Calculated properties

hexagonal Ru (ruthenium metal) (P63/mmc), O-P pair (interstitial O and P on Ru's site), 96-site cell, 3.31 Å separation, no common host neighbours, O with 4 Ru neighbours; DFT (r2SCAN) (remark: not checked against measurements); binding energy (positive if they attract) 0.075 eV
a-In–Ga–Zn–O with cation ratio In:Ga:Zn = 3:2:1, Ga atom (with a share of the trapped electrons; neighbours O at 1.85, 1.89 and 2.02 Å; nearest metal In at 2.63 Å; 1.53 Å from the defect) at an O vacancy (charge 0; the missing O was bonded to 1 In and 2 Ga; nearest metals Ga at 1.5 Å, In at 1.9 Å, Ga at 2.2 Å, Ga at 3.4 Å and Ga at 3.5 Å); DFT (r2SCAN) (remark: not checked against measurements; a learned potential made the glass; with the core hole its sign may differ); initial-state Ga 1s binding-energy shift (relative to its element's mean in the defect-free film) 0.10 eV; initial-state Ga 1s binding-energy shift (relative to the same atom without the defect) 0.22 eV
hexagonal boron nitride, Mg-C pair (Mg_B–C_B), at the measured lattice, charge +1, spin 1/2, about C1 symmetry, nucleus: N with 2 B at 1.42 to 1.43 Å and 1 Mg at 1.97 Å, with the most spin; r2SCAN on HSE06 geometries (remark: in a test radical the isotropic part was over 25% off the all-electron value); isotropic ¹⁴N hyperfine coupling a 53.6 MHz; axial ¹⁴N hyperfine coupling b (A∥ = a + 2b) 27.3 MHz
zinc-blende indium(III) phosphide, B substituting for P (B_P), neutral charge state, spin magnetic moment 2 μ_B; PBEsol (partly with r2SCAN force constants) + T-matrix and Boltzmann transport (remark: the same calculation in r2SCAN missed its lab check; leaves out scattering by the defect's spin or reorientation; rough, as its electronic state depends on the k-points; sensitive to a small gap between the defect's levels); lattice thermal conductivity at 300 K (1e17 defects/cm³) 50.9 W/(m K); lattice thermal conductivity at 300 K (1e18 defects/cm³) 49.4 W/(m K); lattice thermal conductivity at 300 K (1e19 defects/cm³) 39.8 W/(m K); lattice thermal conductivity at 300 K (1e20 defects/cm³) 21.0 W/(m K)
zinc-blende CdTe (F-43m), F on Te's site next to a vacancy of Cd, charge +1, atom: Cd with 1 F at 2.20 Å and 3 Te at 2.80 to 2.92 Å, 2.2 Å from the defect; DFT (r2SCAN); Bader charge of Cd (ground state) 0.82 e; change in the Bader charge of Cd (from the perfect crystal) 0.22 e
4H-silicon carbide (P63mc), vacancy-As pair (v_Si–As_Si), one Si(h) and one Si(k) site, total magnetic moment 3 μB in charge state 0 and 2 μB in charge state -1, metastable configuration for charge -1; DD-r2SCAN (remark: the same atoms are lower as another defect; the spin is unsure); mass-weighted displacement ΔQ between the charge states (0/-1) 0.84 amu^½ Å; largest displacement of an atom between the charge states (0/-1) 0.08 Å
amorphous In-Ga-Zn oxide (In:Ga:Zn = 2:3:1), Ga atom (with a share of the trapped electrons; neighbours O at 1.85, 1.95 and 2.01 Å; nearest metal In at 2.55 Å; 2.34 Å from the defect) at an O vacancy holding one H (charge -1; as H on metal; the missing O was bonded to 2 In, 1 Ga and 1 Zn; nearest metals In at 1.7 Å, Zn at 2.2 Å, Ga at 2.3 Å, In at 3.1 Å and Ga at 3.4 Å); r2SCAN ΔSCF (remark: not checked against measurements; a learned potential made the glass; it may ionize in a larger cell; metals trap two of the electrons, and in HSE06 such forms are almost never as stable as charge +1; without the cell's charged background, about 0.2 eV higher per unit of positive charge); core-level Ga 2p binding-energy shift (relative to its element's mean in the defect-free film) -0.87 eV
gaseous Mo(CF3)F5, name: pentafluoro(trifluoromethyl)molybdenum; binary-encounter-Bethe (BEB) theory on G0W0 levels//ωB97X-D3(BJ) (remark: not checked against measurements); electron-impact ionization rate coefficient (Maxwellian electrons, kT = 2 eV) 3.7e-17 m³/s; electron-impact ionization rate coefficient (Maxwellian electrons, kT = 3 eV) 6e-16 m³/s; electron-impact ionization rate coefficient (Maxwellian electrons, kT = 5 eV) 7e-15 m³/s; electron-impact ionization rate coefficient (Maxwellian electrons, kT = 10 eV) 5.8e-14 m³/s
antipolar Pbca phase of Hf0.5Zr0.5O2 with Sc and W substituted on 12.5% and 6.25% of the cation sites, respectively, zero pressure, one Hf13Zr13Sc4W2O64 SQS; r2SCAN+rVV10 (remark: not checked against measurements); shortest edge of the pseudocubic cell 4.995 Å; middle edge of the pseudocubic cell 5.052 Å; longest edge of the pseudocubic cell 5.222 Å
hexagonal ZrB2 (zirconium diboride) (P6/mmm), dissolved Bi, chemical-potential range limited by precipitation of the pure elements or by vacancies forming spontaneously, without other compounds as competing phases; PBEsol on r2SCAN geometries (remark: the same calculation in r2SCAN missed its lab check; may not be converged with the cell's size; this route is in doubt); equilibrium activation energy of diffusion by Zr vacancies, from its most stable site (Zr-rich) 10.69 eV; equilibrium activation energy of diffusion by Zr vacancies, from its most stable site (B-rich) 7.45 eV
α-cristobalite SiO2(101) with 4.9 single silanols per nm², band of the O-H stretch of OH bonded to Si (one mode per cell) at the reacting site before the step B-O-H* + Hf(NMe2)4 → B-O-Hf(NMe2)3* + HNMe2 (earlier: BCl3 binds at O-H and loses Cl as HCl, then H2O replaces the grafted group's Cl with OH, releasing HCl (twice)), 1.6 nm² cell; DFT (PBEsol); mean length of the stretching bonds 0.976 Å
In on Ni's site in amorphous Ni50Zr50, mean over sites; RPBE on r2SCAN geometries (remark: the same calculation in r2SCAN missed its lab check; a learned potential made the glass; only 1 site gave a value; sites were chosen for an easy hop of the host's atom); activation energy of the vacancy hop relative to Ni's own (barrier difference less binding) -0.44 eV
amorphous indium gallium oxide with an atomic In:Ga ratio of 1:5, O atom (bonded to 3 Ga; 3.25 Å from the defect) at an O vacancy (charge +2; the missing O was bonded to 3 Ga; nearest metals Ga at 1.8 Å, Ga at 1.9 Å, Ga at 3.3 Å, Ga at 3.5 Å and Ga at 3.6 Å); DFT (r2SCAN) (remark: not checked against measurements; a learned potential made the glass; includes a lasting rearrangement of the glass; without the cell's charged background, about 0.2 eV higher per unit of positive charge; with the core hole its sign may differ); initial-state O 1s binding-energy shift (relative to its element's mean in the defect-free film) 0.10 eV; initial-state O 1s binding-energy shift (relative to the same atom without the defect) 0.01 eV
hydroxylated wz-ZnO ((10-10)) with surface densities of 3.0 terminal OH, 3.0 bridging OH and 3.0 H2O per nm², reaction O-H* + Si2Cl6 → O-Si(SiCl3)Cl2* + HCl (first ligand exchange; SiCl3 = trichlorosilyl), slab model with a 1.34 nm² lateral cell; RPBE//r2SCAN+rVV10 (remark: not checked against measurements); reaction energy (from the separated reactants to the separated products) 0.12 eV; reaction energy (from the separated reactants to the adsorbed products, before desorption) 0.37 eV; desorption energy of the gaseous product -0.25 eV
fcc Ag(111) / bcc W(110) junction, bottom → top, 14:15 surface cells, ε_max = 1.6%, close-packed rows ∥; DFT (PBEsol) (remark: the same calculation in r2SCAN missed its lab check; an idealized interface); work of adhesion (between the lower Ag and the upper W) 2.98 J/m²
silicon-I, Si-Bi pair (Si_i–Bi_Si), ground-state configuration in each charge state; hybrid DFT (HSE06); relaxation volume (charge 0) 26.2 Å³; slope of the formation energy with tensile biaxial strain in the (001) plane (charge 0, minimum over orientations) -313 meV/%; slope of the formation energy with tensile biaxial strain in the (001) plane (charge 0, maximum over orientations) 20 meV/%; slope of the formation energy with tensile strain under uniaxial stress along [110] (charge 0, minimum over orientations) -191 meV/%; slope of the formation energy with tensile strain under uniaxial stress along [110] (charge 0, maximum over orientations) 10 meV/%
H2PO4⁻-mediated Si–N bond breaking in the Si(NH2)(OH)2-N(SiH3)2 cluster model of silicon nitride in water, associative pathway, 3 additional explicit waters, etchant concentration 1 mol/L; ωB97M-V/SMD//B3LYP-D4 (remark: this method missed its lab check); Gibbs energy of the reactant complex relative to the separated reactants (25 °C) 11.0 kJ/mol; Gibbs energy of the first transition state relative to the separated reactants (Si-O forms, 25 °C) 26.8 kJ/mol; Gibbs energy of the first intermediate relative to the separated reactants (adduct, 25 °C) -16.0 kJ/mol; Gibbs energy of the second transition state relative to the separated reactants (H transfer, 25 °C) 19.9 kJ/mol; Gibbs energy of the second intermediate relative to the separated reactants (adduct, 25 °C) 18.4 kJ/mol; Gibbs energy of the third transition state relative to the separated reactants (Si-N breaks, 25 °C) 23.7 kJ/mol
amorphous gallium zinc oxide with an atomic Ga:Zn ratio of 1:5, O atom (bonded to 1 Ga and 2 Zn; 3.88 Å from the defect) at interstitial H (charge +1; as a hydroxyl; nearest metals Zn at 2.4 Å, Zn at 2.4 Å, Zn at 2.5 Å, Zn at 2.5 Å and Zn at 2.7 Å); DFT (r2SCAN) (remark: not checked against measurements; a learned potential made the glass; without the cell's charged background, about 0.2 eV higher per unit of positive charge; with the core hole its sign may differ); initial-state O 1s binding-energy shift (relative to its element's mean in the defect-free film) -0.04 eV; initial-state O 1s binding-energy shift (relative to the same atom without the defect) 0.12 eV
ZnTe (F-43m) with In on 3.12% of the Zn sites (5.6×10²⁰ cm⁻³), periodic array of neutral dopants, at the undoped r2SCAN+rVV10 lattice, no spin-orbit coupling; DFT (r2SCAN) (remark: not checked against measurements; its carriers are neither clearly free nor bound; the conduction band edge is ill-defined); shift on doping of the lowest level into which the conduction band edge splits (minority spin) -0.143 eV; spectral weight of the lowest level into which the conduction band edge splits (minority spin) 53 %; shift on doping of the second-lowest level into which the conduction band edge splits (minority spin) 0.076 eV; spectral weight of the second-lowest level into which the conduction band edge splits (minority spin) 45 %
CH3CH(CH3)OH* dissociation to CH3C(CH3)OH* + H* on C6H6/Mo(110) with 1.7 C6H6 species/nm², slab area 1.75 × 10⁻¹⁴ cm² per cell; r2SCAN+rVV10//rev-vdW-DF2 (remark: the same calculation in rev-vdW-DF2 missed its lab check on clean surfaces' barriers); activation barrier from the adsorbed reactant 1.00 eV
cation-deficient wurtzite Al0.75Sc0.25N with 2.08% of cation sites vacant to compensate Si on 6.25% of cation sites, ε = +3% (biaxial), (0001) film, Al32Sc12Si3N48 SQS supercell, collective wurtzite-to-wurtzite inversion via the layered-hexagonal geometry; DFT (r2SCAN) (remark: the same calculation in r2SCAN+rVV10 missed its lab check; real films switch at far lower fields); intrinsic coercive field from the path's steepest slope (forward) 15.4 MV/cm; intrinsic coercive field from the path's steepest slope (backward) 16.0 MV/cm
initially clean Al(111) with 10.9 Cl atoms added per nm², recoil ejection of AlCl from the surface, kick along the outward normal to the group fragment of 1 Al and 1 Cl as a whole with ligands that it shared with its neighbours, which has 7 Al-Al and 1 Cl-Al bonds to the surface and whose Al lies 5.66 Å below the highest atom, 0.83 nm² cell at 0 K; PBEsol on r2SCAN geometries (remark: the same calculation in r2SCAN missed its lab check on differences between elements' cohesive energies); frozen-atom removal energy (to take neutral fragment of 1 Al and 1 Cl far away with every atom frozen) 2.64 eV
amorphous In-Zn oxide (In:Zn = 1:3), Zn atom (neighbours O at 1.92, 1.94 and 2.01 Å; H at 1.70 Å; nearest metal Zn at 2.70 Å; 1.7 Å from the defect) at an O vacancy holding one H (charge +1; as H on metal; the missing O was bonded to 2 In and 2 Zn; nearest metals Zn at 1.9 Å, Zn at 2.2 Å, In at 2.4 Å, In at 2.4 Å and Zn at 3.1 Å); DFT (r2SCAN) (remark: such values missed their lab check; a learned potential made the glass); quadrupole coupling C_Q of ⁶⁷Zn -11.2 MHz; field-gradient asymmetry η 0.48
supported Cu_2 cluster on bare m-WO3(001), lowest-energy isomer identified, without surface reaction; DFT (PBEsol) (remark: the same calculation in r2SCAN+rVV10 missed its lab check); binding energy per atom against isolated adatoms (positive if bound) -0.42 eV; energy to detach one atom as an isolated adatom -0.85 eV; energy per atom relative to the bulk metal 0.97 eV; binding energy per atom against free atoms (positive if bound) 3.11 eV
Si0.5Ge0.5(100)-p(2×2) (clean, asymmetric-dimer model), C atom (bonded to 2 C and O) of intact adsorbed acetylacetone (enol), surface concentration Γ = 0.82 nm⁻²; r2SCAN ΔSCF on r2SCAN+rVV10 geometries (remark: not checked against measurements; one random arrangement of the alloy); initial-state part of the C 1s shift (relative to C bonded to O and 2 C in gaseous Hacac, 1.31, 1.38 and 1.49 Å from its heavy neighbours) 0.00 eV
Y2O3(111) (bixbyite, Ia-3, fluorinated surface, 3.1 F/nm²), ligand transfer F* + HCl → Cl* + HF, which hands Cl to a top Y atom (originally bonded to 3 O and 3 F), periodic surface cell, 1.94 nm² in area; rev-vdW-DF2//r2SCAN+rVV10 (remark: not checked against measurements; the ligand ends on another atom); reaction energy (from the separated reactants to the separated products) -0.33 eV
interstitial hydrogen in amorphous indium gallium zinc oxide (In:Ga:Zn = 1:1:2), realization no. 3 of the 162-atom cell; HISS + transition-state theory with r2SCAN prefactors (remark: a learned potential made the glass; the activation energy is too high, to judge by measurements); activation energy of the defect's diffusivity (charge +1, 100 to 400 °C) 0.99 eV; log10 of the diffusivity's Arrhenius prefactor in cm²/s (charge +1, 100 to 400 °C) -2.0
reaction Al(dmap)I* → AlI* + dmap* on Al-terminated Ni2Al3(10-11), dmap: 1-dimethylamino-2-propoxide; harmonic transition-state theory on RPBE//rev-vdW-DF2 (remark: DFT didn't follow the whole path); log10 of the forward rate constant in s⁻¹ (200 °C) 5.5; log10 of the forward rate constant in s⁻¹ (300 °C) 6.8; log10 of the forward rate constant in s⁻¹ (400 °C) 7.8; log10 of the backward rate constant in s⁻¹ (300 °C, per site at unit coverages) 4.8
interstitial C near the interface between nitrided SiO2 and the polar faces of 4H-SiC, 5.9 Å into the 4H-SiC from interface 1, the Si face, (0001), of 4H-SiC against nitrided SiO2, bonded to 1 C + 2 Si at charge +2, bonded to 1 C + 3 Si at charge -2; TASK (remark: one site in one model; its rebonding leaves an atom further out short of a bond; the same calculation in HSE06 missed its lab check); effective correlation energy U (charge 0) 0.81 eV; effective correlation energy U (charge -1) 0.03 eV
cubic TaC (tantalum monocarbide) (Fm-3m); DFT (r2SCAN) (remark: not checked against measurements); bulk ballistic conductance per area at 300 K (along [10-1]) 1.07 ×10¹⁵ S/m²
cubic RhAl (rhodium aluminide) (Pm-3m), vacancy-mediated migration of Fe, replacing aluminum, with an aluminum-site vacancy as its partner; DFT (r2SCAN) (remark: not checked against measurements); solute-vacancy binding energy (positive if they attract) -0.05 eV
gaseous SbH2(NCO), name: dihydrido(isocyanato)antimony; binary-encounter-Bethe (BEB) theory on G0W0 levels//ωB97X-D3(BJ) (remark: not checked against measurements); electron-impact ionization rate coefficient (Maxwellian electrons, kT = 2 eV) 2.4e-16 m³/s; electron-impact ionization rate coefficient (Maxwellian electrons, kT = 3 eV) 2e-15 m³/s; electron-impact ionization rate coefficient (Maxwellian electrons, kT = 5 eV) 1.3e-14 m³/s; electron-impact ionization rate coefficient (Maxwellian electrons, kT = 10 eV) 6.8e-14 m³/s